DFT (PBE) predicts that the (11$\bar{2}$0) surface plane of trigonal GaCuSSe [P3m1, trigonal] (film 5.9 angstroms in thickness) has a mean nearest-neighbor separation of 2.339 Å, a z$_{max}$ − z$_{min}$ of the slab's atomic positions of 4.646 Å and a separation of the closest pair of atoms of 2.282 Å.

DFT (PBE) gives the neutral point defect V$_\text{As}$ in tetragonal Ca$_{2}$AsH [P4/mmm, tetragonal] (vs. pure elements, 32 atoms/cell) (remark: doubtful: it includes the strain energy of another functional's geometry) an E$_{f}$ of 3.66 eV.

DFT (PBEsol) gives the (110) surface plane of beta-yttrium disilicate [C2/m, monoclinic] (film 16.1 angstroms in thickness) an ionisation energy of 6.39 eV.

HSE06 hybrid DFT predicts that the (11-20) surface of PbMgSeTe [R3m] (6.4 Å film) has a computed lowest direct bandgap of 1.295 eV.